[r2SCAN+rVV10] slab model of the monoclinic ZrO2 (-111) surface (P21/c, free-standing, 6 cation layers), bare, doped with 1 Ti for Zr per 44 Å² cell, dopants in the second cation layer (remark: not checked against measurements): solution energy (taking up rutile TiO2 and giving off monoclinic ZrO2) = 0.398 eV per Ti, change on doping in the vacuum-level step (face near the dopants minus far face) = 0.03 eV
[r2SCAN+rVV10] unsupported 6-cation-layer (100) slab cleaved from ferroelectric o-HfO2 (Pca21), polar axis c, 1×2 cell, bare, doped with 1 Ti for Hf per 51 Å² cell, dopants in the middle layers (remark: not checked against measurements; the doped film is only metastable): solution energy (taking up rutile TiO2 and giving off monoclinic HfO2) = 0.130 eV per Ti, magnitude of the change on doping in the vacuum-level step = 0.10 eV
[PBEsol on r2SCAN+rVV10 geometries] a free-standing (101) film of 6 cation layers cut from tetragonal (P42/nmc) Hf0.5Zr0.5O2, indexed on a 3.6 × 3.6 × 5.2 Å cell, Hf and Zr in alternate planes, bare, doped with 1 Ti for Hf per 45 Å² cell, dopants in the outermost cation layer (remark: not checked against measurements; the doped film is only metastable): solution energy (taking up rutile TiO2 and giving off monoclinic HfO2) = 0.157 eV per Ti, change on doping in the vacuum-level step (face near the dopants minus far face) = -0.20 eV